First-principles data

- Ba2LaNbO6 in P4/mmm, at 7.5 GPa: PBEsol density of states within about 0.2 eV of the Fermi level 0.178 states/eV per atom
- B2 AgF, (001) in-plane biaxial strain of +1%: PBE calculated band gap 0.00 eV; vs measured: unstrained AgF (Fm-3m): band gap = 2.8 eV
- Sn3GeSi2N8 in No. 6: PBEsol volume 13.6 Å³/atom
- CaCd2As2 in P-3m1, +1.5% biaxial strain in the (0001) plane: PBE0 calculated band gap 1.36 eV
- In2GaSb3 in No. 156: LDA density of states within about 0.2 eV of the Fermi level 0.046 states/eV per atom
- Sn2GeSi in No. 156: GFN1-xTB (tight binding) lowest optical phonon at the zone centre (negative if imaginary) 25.65 cm⁻¹
- WTi3Si4 in Pmm2, +1% biaxial strain in the (001) plane: PBE longest distance from Ti to its first shell of neighbours 3.041 Å, strain normal to the (001) plane -0.908 %
- BaYAgCuO5 in No. 99, (001) in-plane biaxial strain of -1%: SCAN spin polarisation near the Fermi level -34.70 %, largest spin moment on one atom 0.331 μB
- Ni3Cu3Sn2 in No. 166: PBE energy of formation -0.06 eV/atom
- cubic ZrO2 in No. 225, P = 3 GPa: PBE lowest optical phonon at the zone centre (negative if imaginary) 234.0 cm⁻¹
- CdMgS2 in P3m1: B3LYP calculated band gap 3.31 eV
- YAl2N3 in No. 164: PBE+D3(BJ) volume 12.5 Å³/atom
- CoAgZn2 in No. 123, (001) in-plane biaxial strain of +0.5%: PBEsol calculated band gap 0.00 eV
- VW2MoS8 in No. 156: PBE density of states within about 0.4 eV of the Fermi level 0.151 states/eV per atom, spin polarisation near the Fermi level -21.77 %, largest spin moment on one atom 0.866 μB
- cubic NaWO3: r²SCAN calculated band gap 0.00 eV
- AuCu3-type YIn3 in Pm-3m: PBE (remark: doubtful) mean Fermi velocity 6.632 10⁵ m/s